Compound, Case, Theory, Remark, "Shortest Nb-Si distance (adsorbate Nb, surface Si) [Å]", Minimum Nb(ads)-Nb(surf) bond distance [Å]
atomic Nb adsorbed on Si-terminated NbSi₂(10-12) precovered with 9.8 Si per nm², in-plane cell area 1.53 nm², rev-vdW-DF2, the surface itself rearranges, 2.54, 3.11